Calculated properties

At the r2SCAN+D3(BJ)-ATM level, CaBi2TiO6 (R3) shows a calculated band gap of 3.3 eV.
According to r²SCAN, rutile GeO2 (ε_biax = +1% in the (110) plane) has a calculated band gap of 2.1 eV. Experimentally, unstrained GeO2 (rutile, P42/mnm) has a band gap of 4.68 eV.
At the HSE level, beta-SrCN2 shows a calculated band gap of 4.4 eV.
At the DD-r2SCANH level, Nb4Co4Ga2BiSb (I-4) shows a calculated band gap of 1.2 eV.